Formula & Symmetry & Method & Result \\
\hline
C10H10N2NiS8 & P21/c & r2SCAN+rVV10 & electrons per atom (filled shells, N 2p) 2.9; band centre from the valence band top (filled shells, N 2p) -6.93 eV; electrons per atom (filled shells, H 1s) 0.6; band centre from the valence band top (filled shells, H 1s) -5.63 eV; electrons per atom (filled shells, Ni 3d) 8.7; band centre from the valence band top (filled shells, Ni 3d) -2.23 eV \\
Sr₃Au₈Sn₃ & Pnnm & r2SCAN & mean Bader charge (Sr) 1.45 e; mean Bader charge (Au) -0.69 e; mean Bader charge (Sn) 0.39 e \\
Cs₃AgCr₂O₈ & P3̄m1 & HSE06 & calculated least direct gap 4.17 eV; calculated band gap with spin-orbit coupling 4.10 eV \\
Fr₃TlAs & Cmcm & r2SCAN+rVV10 & colour CIELAB (L*) 58; colour CIELAB (a*) 3; colour CIELAB (b*) -8; colour CIELAB (C*) 8 \\
CaAgAuSi₂ & I4̄m2 & r2SCAN & field gradient Vzz (Ca) 0.43 ×10²¹ V/m²; field gradient's asymmetry (Ca) 0.00; quadrupole coupling size (Ca) 0.426 MHz; highest NQR line (Ca) 0.091 MHz; field gradient Vzz (Ag) -1.52 ×10²¹ V/m²; field gradient's asymmetry (Ag) 0.00 \\
Na₂NiRh₃F₁₂ & R3̄m & r2SCAN+U & net moment 0.1 μB per atom \\
CaAg₂CrF₈ & P2/m & r2SCAN+U & calculated band gap 0.1 eV \\
Ba₄CuAu₃ & Pmm2 & r2SCAN & plasma frequency 3.65 eV; rms Fermi velocity 4.90 ×10⁵ m/s; resistivity times mean free path 19.2 ×10⁻¹⁶ Ω m²; lowest plasma frequency 2.64 eV; highest plasma frequency 4.42 eV; resistivity times mean free path along best axis 13.5 ×10⁻¹⁶ Ω m² \\